Formula, Method, ρ_calc [g/cc], Formation energy with respect to competing phases [meV/atom], Cohesion energy [eV/atom], DOS(E_F) [per eV per atom], experiment
B20 nickel monosilicide, r²SCAN, 6.48, 108, 5.03, 0.30, NiSi (Pnma): density = 5.93 g/cm³